Computed values

| compound | symmetry | method | magnetic moment [μB/atom] |
|---|---|---|---|
| La2PdI2 | R-3m | r²SCAN+rVV10 | 0.00 |
| triclinic Ag₁₂BiAl₁₁Se₁₂S₁₂ | P1 | r²SCANh | 0.00 |